crystal; symmetry; case; theory; remark; result
GeSe in the amorphous state; -; reaction Ge-Se + HF → Ge-F + H-Se of one molecule with one Ge-Se bond, at one 2.4 Å bond picked as typical, with the attacked Ge bonded to 2 Se and 2 Ge, and the leaving Se to 2 Ge at an angle of 96° to the bond; r²SCAN+rVV10; "a learned potential made the glass; the attacked bond doesn't fully break"; "ZPE correction to the TS energy (relative to the gas-phase molecule and the empty glass) -0.07 eV; zero-point energy correction to the reaction energy (relative to the free gas and the empty glass) -0.03 eV"
H at a subsurface interstitial site of Mo(111); -; the most weakly bound atom of an adsorbed layer of 9.7 H atoms/nm² (5 per cell), with the others left on the surface, most stable site 2.15 to 4.3 Å deep; RPBE on rescaled rev-vdW-DF2 geometries; the same calculation in rev-vdW-DF2 missed its lab check on pure metals; energy referenced to hydrogen adsorbed on the surface 0.92 eV
rutile tin dioxide; P42/mnm; Sc_Sn defect, charge 0, spin 1/2, about Cs symmetry, nucleus: Sn with 6 O at 2.05 to 2.07 Å, 4.84 Å from the atom with the most spin, mean of 2 alike; HSE06; -; "atomic spin population (Voronoi partitioning) 0.000 electrons; d contribution to the site's PAW-sphere spin magnetisation 0.001 electrons"
monoclinic HfO2; P21/c; Sn on Hf's site next to Ti on Hf's site, charge +1, spin 1/2, about C1 symmetry, nucleus: Sn with 7 O at 2.03 to 2.37 Å, part of the defect, 2.27 Å from the atom with the most spin; PBEsol on HSE06 geometries; -; atomic spin population (Voronoi partitioning) -0.004 electrons
amorphous 2:1:3 indium-gallium-zinc oxide; -; "O atom (bonded to 2 In and 2 Zn; 3.80 Å from the defect) at an O vacancy holding one H (charge -1; as H on metal; the missing O was bonded to 3 In and 1 Zn; nearest metals In at 2.0 Å, Zn at 2.4 Å, In at 2.4 Å, In at 2.5 Å and Zn at 2.9 Å)"; r2SCAN; "not checked against measurements; a learned potential made the glass; metals trap two of the electrons, and in HSE06 such forms are almost never as stable as charge +1; includes a lasting rearrangement of the glass; without the cell's charged background, about 0.2 eV higher per unit of positive charge; with the core hole its sign may differ"; "initial-state contribution to the O 1s binding energy shift from the average over O atoms in the defect-free film -0.23 eV; ΔEB(O 1s, initial state) with respect to the same site in the defect-free cell 0.08 eV"
amorphous In-Ga mixed oxide with a molar In-to-Ga ratio of 1:2; -; O atom (neighbours Ga at 1.87 Å (which has 4 O), In at 2.08 Å (5 O), In at 2.11 Å (5 O)), defect-free, quenched sample 8, 1 eV broadening, energy scale calibrated to ZnO's measured peak; r²SCAN with half a core hole; "such values missed their lab check; a learned potential made the glass"; O K-edge XAS peak position (5th of 5 peaks) 543.5 eV
atomic N adsorbed on Al-terminated D023-ZrAl3(110); -; -; r²SCAN+rVV10//rev-vdW-DF2; the same calculation in rev-vdW-DF2 missed its lab check; formation energy referenced to gas-phase NH3 and H2 -0.51 eV
hydroxylated (101) surface of α-cristobalite SiO2, 4.9 OH nm⁻², all single silanols; -; "reaction O-GeCl3* + Sb(SiMe3)3 → O-GeCl2(Sb(SiMe3)2)* + SiMe3Cl (ligand swap with a co-reactant; following O-H* + GeCl4 → O-GeCl3* + HCl; the grafted Ge is bonded to one O of the surface), 1.63 nm² cell"; r²SCAN+rVV10; not checked against measurements; "reaction energy after desorption of the gaseous product, relative to the separated reactants -1.36 eV; overall reaction energy at the best site found, separated reactants to separated products -1.61 eV; pre-desorption reaction energy, from separated reactants to adsorbed products -1.99 eV; energy cost of desorbing the gaseous product from the surface 0.63 eV"
nitrided SiO2/4H-SiC(11-20); -; "Si atom (bonded to 1 O at 1.64 Å, 2 N at 1.76 to 1.77 Å and 1 C at 1.85 Å; 3.5 Å from the defect's centre; 0.8 Å into the 4H-SiC from the interface) at interstitial H (charge -1; 3.8 Å into the 4H-SiC from the interface) in a stack"; HSE06 ΔSCF; "atoms' shifts narrowly missed their lab check; one small model of the interface; the frozen core made Si's shifts 12% too large in test molecules"; Si 2p binding energy shift with respect to the average in the interior of defect-free 4H-SiC 0.68 eV
the aqueous cleavage of the Sn-O bond of Sn(OH)F2-OSn(OH)3 (a cluster model of SnO2) by H2O2 (keeping its O-O bond); -; 3 further explicit waters, etchant at 1 mol/L, a path on which the metal first binds the new group; ωB97M-V/C-PCM//B3LYP-D4; "this method missed its lab check; includes the metal's uptake of water; the metal may hold too few waters; forms with a further bridge, which can be much lower, were left out"; "complexation free energy at 25 °C (reactant complex minus separated reactants) -133.4 kJ mol⁻¹; relative Gibbs energy of TS1 (Sn-O formation, 25 °C, separated reactants taken as zero) -105.3 kJ mol⁻¹; G(intermediate) − G(separated reactants) at 25 °C (bond intact, new non-aqua ligand on the metal) -146.7 kJ mol⁻¹; Gibbs free energy of the product complex relative to the separated reactants at 25 °C -98.5 kJ mol⁻¹"
Ga vacancy near the SiO2/Al0.25Ga0.75N interface, polar faces; -; 5.8 Å into the Al0.25Ga0.75N from interface 1, the metal face, (0001), of Al0.25Ga0.75N against SiO2, at a site bonded to 4 N; r2SCAN; "one site in one model; not converged with the cell's size; an unsure charge correction; a broken-symmetry spin state; the same calculation in HSE06 missed its lab check"; effective correlation energy U for defect charge q = -1 0.64 eV
SiH3Cl* → SiH3* + Cl* on Si-terminated TaSi2(10-12) with 9.2 Cl nm⁻² preadsorbed; -; 1.53 nm² cell; r²SCAN+rVV10//rev-vdW-DF2; "not checked against measurements; the surface itself rearranges; the layer rearranges into a lower form than its reference; the layer rearranges into a higher form than its reference, and a lower one may exist; an adsorbed state may be short-lived; the layer has a lower arrangement that the search missed; may include a further rebuilding of the surface; the layer is metastable"; ΔE_rxn (species adsorbed separately) 1.58 eV
W; Im-3m; randomly placed Nb atoms on W sites, 6.0 per 100 lattice sites; PBEsol; -; "mass per unit volume 19.0 g/cm³; (V − V_perfect)/V_perfect at equal number of lattice sites (uncertainty ≥ 0.5 pp) 0.6 %"
dissociative electron attachment to gas-phase WCl3Br2 yielding WCl2Br2⁻ + Cl; -; -; CCSD(T)//ωB97X-D3(BJ); "not checked against measurements; a large triples correction"; thermochemical threshold Eth(0 K) 0.35 eV
oxidation of the Ge–Si bond in Ge(SiH3)3-SiH3 (a cluster model of SiGe) by aqueous H2O2 in the presence of HCl; -; 3 further explicit waters, etchant at 1 mol/L, its parts already together, one-step oxidation; LC-ωPBE-D3(BJ)/SMD//B3LYP-D4; "this method missed its lab check; ωB97M-V's barriers for Ge and SiGe are far above those from measured etch rates"; "Gibbs energy of activation at 25 °C taken as the largest increase from the reactants or any preceding minimum 160.4 kJ mol⁻¹; per-bond log10 TST rate (rate in s⁻¹) for 1 M preassociated etchant at T = 25 °C -15.3"
the aqueous cleavage of the Si-N bond of Si(CH2SiH3)(OH)2-NHSiH3 (a cluster model of SiCN) by H3PO4 with H3O⁺; -; 3 further explicit waters, etchant at 1 mol/L, its parts already together, associative path; ωB97M-V/SMD//B3LYP-D4; this method missed its lab check; "complexation free energy at 25 °C (reactant complex minus separated reactants) 13.6 kJ mol⁻¹; relative Gibbs energy of TS1 (Si-O formation, 25 °C, separated reactants taken as zero) 43.8 kJ mol⁻¹; G(adduct intermediate) − G(separated reactants) at 25 °C 13.6 kJ mol⁻¹; Gibbs free energy of the product complex relative to the separated reactants at 25 °C -49.3 kJ mol⁻¹"
N replacing O near the interface between an Al2O3 overlayer and Al0.25Ga0.75N(0001); -; 0.7 Å into the amorphous Al2O3 from interface 1, the Ga face, (0001), of Al0.25Ga0.75N against Al2O3, at a site bonded to 2 Al + 1 Ga, Fermi level at the VBM of Al0.25Ga0.75N, against N2 molecules and O2 molecules; HSE06; "one site in one model; a lower electronic state wasn't relaxed; not checked against measurements"; E_f (q = +3) 2.88 eV
bare CaO(100); -; top Ca atom (originally bonded to 5 O) carrying 1 OCH3 (the surface has 1 H on its O atoms), 1.37 nm² cell; r²SCAN+rVV10; -; "Bader charge of the Ca atom 1.56 e; Q_Bader(ligands, total) -0.81 e; outward movement of the Ca atom 0.14 Å; length of the shortest bond between Ca and a surface atom 2.33 Å; number of bonds still linking the Ca atom to the surface 5"
β-Si3N4(0001) surface with 6.0 NH2/nm² and 6.0 NH/nm²; -; reaction CoCp(CO)2 → Co(C5H5)(CO)* + CO (neutral ligand's displacement), 1.50 nm² cell; r²SCAN+rVV10; its electronic state is in doubt; "zero-point energy correction to the activation energy from the adsorbed state -0.05 eV; ZPE correction to the transition state energy, referenced to the separated reactants -0.03 eV"
protolytic elimination of HBr from W(CH3O)Br4 + CH3OH to form W(CH3O)2Br3 in the gas phase; -; -; ωB97X-D3(BJ); -; "activation entropy at 298 K and 1 bar relative to the separated reactants on the doublet surface -179.1 J/(mol K); change in zero-point energy on going from the free reactants to the doublet transition state -8.4 kJ mol⁻¹"
alpha-tin monoxide; P4/nmm; Na_Sn-F_O associate, charge 0; r2SCAN; such values missed their lab check; "O 1s binding-energy shift from the defect-free crystal in the initial-state approximation (average of 2 atoms 2.3 Å from the defect center) -0.41 eV; initial-state shift in O 1s core-electron binding energy (ΔCEBE) from its perfect-crystal value, for a single atom 3.0 Å from the defect center -0.49 eV; O 1s binding-energy shift from the defect-free crystal in the initial-state approximation (average of 2 atoms 3.4 Å from the defect center) 0.02 eV; initial-state shift in O 1s core-electron binding energy (ΔCEBE) from its perfect-crystal value, for a single atom 5.1 Å from the defect center -0.16 eV"
hafnium; P63/mmc; vacancy-trapped carbon, vacancies in equilibrium, under 1 bar each of CH4 and H2, if no compound forms; RPBE on rescaled r²SCAN geometries; "not checked against measurements; a site further from the vacancy may bind it more"; "log₁₀ ceq (dissolved C atoms per host atom, T = 100 °C) -14.2; log₁₀ ceq (dissolved C atoms per host atom, T = 400 °C) -5.2"
normal spinel magnesium aluminate; -; Sr_Mg defect; r²SCAN with HSE06 band edges + a polaron self-interaction correction; such peaks were too low in GaN; PL band maximum ħω_max for radiative capture of a CBM electron in charge state +1 4.62 eV
Si(001)-(2×1):H surface (termination intact outside the sites involved); -; band of the antisymmetric deformation of SiH3 bonded to Ge (2 modes per cell) at the reacting site after the step SiH3CH3(g) → SiH3* + CH3* (at the two atoms of one dimer (bare Si and bare Ge)), 2.4 nm² cell; r²SCAN+rVV10; "not checked against measurements; the product may have lower forms"; IR intensity per cell with the field normal to the surface 2.6 km/mol
amorphous Ga-Zn mixed oxide with a molar Ga-to-Zn ratio of 5:1; -; "H atom (neighbours Ga at 1.71 Å (which has 4 O), Zn at 1.74 Å (3 O); nearest O at 2.61 and 2.64 Å) at an O vacancy holding one H (charge 0; as H on metal; the missing O was bonded to 2 Ga and 1 Zn; nearest metals Ga at 1.8 Å, Zn at 2.0 Å, Ga at 2.2 Å, Ga at 2.6 Å and Ga at 2.8 Å)"; HSE06 on r²SCAN geometries; "not checked against measurements; a learned potential made the glass; it may ionize in a larger cell; this form is never the stable one in HSE06"; "isotropic part of the ¹H hyperfine tensor 101 MHz; principal hyperfine parameter Aii of ¹H (smallest in magnitude) 96.0 MHz; ¹H hyperfine interaction along the principal axis of second-strongest coupling 97.0 MHz; largest-magnitude principal value of the ¹H hyperfine tensor 111 MHz"
monoclinic P21/c ZrO2 (001) sandwiched between Ta-terminated TaN(111) electrodes under short-circuit conditions; -; 8 cation planes thick, clamped to the polar phase's lattice, twofold axis a along the polar phase's long axis, rock-salt TaN strained to fit the film, abrupt single-domain model; RPBE on r²SCAN+rVV10 geometries; "not checked against measurements; an electrode reconstructed in the reference capacitor"; total energy referenced to the corresponding polar-phase capacitor -40 meV per formula unit
monoclinic zirconium dioxide; P21/c; Sc_Zr-F_O associate, charge 0, on the O site with 3 Zr at 2.05 to 2.16 Å; r2SCAN; such values missed their lab check; "initial-state shift in O 1s core-electron binding energy (ΔCEBE) from its perfect-crystal value, for a single atom 3.3 Å from the defect center 0.07 eV; initial-state shift in O 1s core-electron binding energy (ΔCEBE) from its perfect-crystal value, for a single atom 3.5 Å from the defect center 0.04 eV; O 1s binding-energy shift from the defect-free crystal in the initial-state approximation (average of 2 atoms 3.6 Å from the defect center) 0.07 eV; initial-state shift in O 1s core-electron binding energy (ΔCEBE) from its perfect-crystal value, for a single atom 3.7 Å from the defect center 0.05 eV; initial-state shift in O 1s core-electron binding energy (ΔCEBE) from its perfect-crystal value, for a single atom 4.8 Å from the defect center 0.14 eV; initial-state shift in O 1s core-electron binding energy (ΔCEBE) from its perfect-crystal value, for a single atom 5.1 Å from the defect center 0.18 eV"
amorphous In-Ga mixed oxide with a molar In-to-Ga ratio of 1:5; -; "Ga atom (bonded to 4 O; 2.66 Å from the defect) at an O vacancy holding two H (charge +2; as one H on metal and a hydroxyl; the missing O was bonded to 3 Ga; nearest metals Ga at 1.9 Å, Ga at 1.9 Å, Ga at 3.1 Å, Ga at 3.8 Å and Ga at 3.9 Å)"; r2SCAN; "such values missed their lab check; a learned potential made the glass"; "⁷¹Ga quadrupolar coupling constant C_Q 16.3 MHz; ηQ 0.75"
TiSi2; Fddd; free-standing 0.62 nm thick (010) film, with a the shortest axis and c the longest, 9 atomic layers, both faces Si-terminated and cut 0.72 Å above the next Ti layer, with 4.9 N atoms/nm² adsorbed in an ordered layer on the top face, 300 K, current along [10-1]; PBEsol on rescaled r²SCAN geometries; "not checked against measurements; partly reconstructed from the ideal cut"; "Sharvin conductance per unit width 2.83 G₀/nm; ballistic conductance per unit cross-sectional area 0.356 ×10¹⁵ S/m²; ballistic conductance per unit area relative to bulk 0.608; conductivity relative to bulk at the same constant relaxation time 0.224; ballistic conductance normalized to the clean-film value in the same crystallographic direction 0.778"
the reaction Al(N(CH3)2)2Cl* → Al(N(CH3)2)Cl* + N(CH3)2* on Al/Cu-terminated η2-CuAl(001) (axes b < c < a); -; -; optB88-vdW//rev-vdW-DF2; "the same calculation in rev-vdW-DF2 missed its lab check; the barrier may be too low, as DFT didn't follow the whole path"; "activation barrier relative to the adsorbed reactant 1.15 eV; apparent activation energy relative to the gas-phase reactant -2.25 eV"
gas-phase dissociation CuCp(PH3) → Cu(PH3) + Cp; -; -; CCSD(T)//ωB97X-D3(BJ); not checked against measurements; dissociation energy at 0 K 4.05 eV
dissociation of adsorbed SiH4 into adsorbed SiH3 and H on F-precovered Ir(211) (14.6 F atoms per nm²); -; 1.09 nm² cell; harmonic transition-state theory on r²SCAN+rVV10//rev-vdW-DF2; "the same calculation in rev-vdW-DF2 missed its lab check on clean surfaces' barriers; the layer rearranges into a lower form than its reference; it may split as it lands; the layer has a lower arrangement that the search missed; counts from the reactant's rearranged layer; the top may be too high, as its layer is in a higher form than the reactant's; the barrier may be too low, as DFT didn't follow the whole path"; "log10 of the rate constant of the forward reaction in s⁻¹ at 200 °C 8.3; log10 of the rate constant of the forward reaction in s⁻¹ at 300 °C 9.0; log10 of the rate constant of the forward reaction in s⁻¹ at 400 °C 9.6"